First-principles data

BiLa4O6Y (space group C2/m, no. 12) / MS-PBEl / density of states N(E) averaged over approximately E_F ± 0.4 eV 0.362 states/eV per atom
AgCu2SbTe4 (space group C2/m, no. 12) / MS0 / density of states N(E) averaged over approximately E_F ± 0.4 eV 0.375 states/eV per atom
9R-barium ruthenate, uniaxial [0001] strain of -1.6% / PBEsol / density of states N(E) averaged over approximately E_F ± 0.4 eV 0.600 states/eV per atom / E_strained − E_unstrained 2.351 meV/atom / σ (uniaxial, tension positive) -3.456 GPa
Ge5P6Sn (space group Cm, no. 8), at 1.5 GPa / r2SCAN / density of states N(E) averaged over approximately E_F ± 0.4 eV 0.063 states/eV per atom
AgCd3 (space group Cmmm, no. 65) / MS-PBEl / density of states N(E) averaged over approximately E_F ± 0.4 eV 0.302 states/eV per atom
As5Nb2Ta (space group Cmc21, no. 36) / TASK / density of states N(E) averaged over approximately E_F ± 0.4 eV 0.432 states/eV per atom
Ge3PbSi2 (space group P3m1, no. 156) / optB88-vdW / density of states N(E) averaged over approximately E_F ± 0.4 eV 0.248 states/eV per atom
AlRu (space group P4/mmm, no. 123) / PBEsol / density of states N(E) averaged over approximately E_F ± 0.4 eV 0.751 states/eV per atom / unscreened plasma energy averaged over polarisation directions 7.910 eV / ρ_0λ averaged over transport directions 5.497 10⁻¹⁶ Ω m² / ħω_p,ab 7.852 eV / c-axis Drude plasma frequency 7.908 eV / in-plane ρλ product 5.582 10⁻¹⁶ Ω m²
Ba3Lu2O7 (space group I4/mmm), +2% biaxial strain in the (110) plane / PBEsol / density of states N(E) averaged over approximately E_F ± 0.4 eV 0.940 states/eV per atom / E_strained − E_unstrained 7.442 meV/atom / mean in-plane stress (negative in compression) 3.388 GPa
C3NbTaV (space group P4mm, no. 99) / SOGGA / density of states N(E) averaged over approximately E_F ± 0.4 eV 0.445 states/eV per atom
B2 ZrRu (space group Pm-3m) / LDA / density of states N(E) averaged over approximately E_F ± 0.4 eV 0.392 states/eV per atom
Al3Ga3Mo2Ni4 (space group I4/mmm, no. 139) / PBEsol / density of states N(E) averaged over approximately E_F ± 0.4 eV 0.519 states/eV per atom / shear modulus (VRH average) 61.45 GPa / Young's modulus (Voigt–Reuss–Hill average) 165.8 GPa / elastic constant C11 257.3 GPa / elastic constant C12 141.7 GPa / elastic constant C13 158.4 GPa
C2NbSiTi2 (space group P-6m2, no. 187) / MS-B86bl / density of states N(E) averaged over approximately E_F ± 0.4 eV 0.375 states/eV per atom
CaP4Sr7 (space group R3m, no. 160) / WC / density of states N(E) averaged over approximately E_F ± 0.4 eV 0.455 states/eV per atom
Hf3P4ScTi4 (space group I4mm, no. 107) / r²SCAN+SOC / density of states N(E) averaged over approximately E_F ± 0.4 eV 0.512 states/eV per atom / excess enthalpy over a mechanical mixture of P4/nmm ScTiP and P4/nmm HfTiP -3.522 meV/atom
In2IrLa (space group Cmcm, no. 63) / SOGGA / density of states N(E) averaged over approximately E_F ± 0.4 eV 0.519 states/eV per atom
S8TaV2W (space group Pmm2, no. 25), (010) biaxial strain, ε_∥ = +2.4%, ε_⊥ = 0 / r2SCAN / density of states N(E) averaged over approximately E_F ± 0.4 eV 0.279 states/eV per atom / spin polarization near the Fermi level -28.18 % / largest atomic spin magnetic moment 1.336 μB
Hf2InNb (space group Cmmm, no. 65) / LDA / density of states N(E) averaged over approximately E_F ± 0.4 eV 1.007 states/eV per atom
vanadium mononitride (VN) (space group I4/mmm, no. 139), in the FeN lattice / PBEsol+SOC / density of states N(E) averaged over approximately E_F ± 0.4 eV 0.765 states/eV per atom
MnTi2Tl (space group P4/mmm, no. 123) / LDA / density of states N(E) averaged over approximately E_F ± 0.4 eV 0.706 states/eV per atom
Se7Ta4Te (space group P3m1, no. 156) / HSEsol / density of states N(E) averaged over approximately E_F ± 0.4 eV 0.420 states/eV per atom
La4NiPt3Si4 (space group C2), at 1 GPa / HSE06 / density of states N(E) averaged over approximately E_F ± 0.4 eV 0.507 states/eV per atom
CdIn6W3Zn2 (space group Fmmm, no. 69), in the W3Zn2CdAl6 lattice / PBEsol / density of states N(E) averaged over approximately E_F ± 0.4 eV 0.213 states/eV per atom
P4Si3 (space group Fd-3m, no. 227) / v2-sregTM (remark: doubtful) / density of states N(E) averaged over approximately E_F ± 0.4 eV 0.340 states/eV per atom